Calculations on the reaction Y* + F* + SiI4(g) → YI* + SiFI3(g) at a top Y atom (originally bonded to 3 O and 3 F) on fluorinated bixbyite Y₂O₃(111), F areal density 3.1 × 10¹⁴ cm⁻² (periodic surface cell, 1.94 nm² in area) with HSE06-D3(BJ)//r2SCAN+rVV10 (remark: not checked against measurements; a state may be metastable) yield a reaction energy of the ligand's uptake of -0.62 eV.
With RPBE//r2SCAN+rVV10, we obtain for the reaction Ca* + F* + HCOOH(g) → Ca(HCOO)* + HF(g) at a top Ca atom (originally bonded to 7 F) on CaF₂(111) surface (periodic surface cell, 1.52 nm² in area) (remark: not checked against measurements) a reaction energy of the ligand's uptake of 0.43 eV.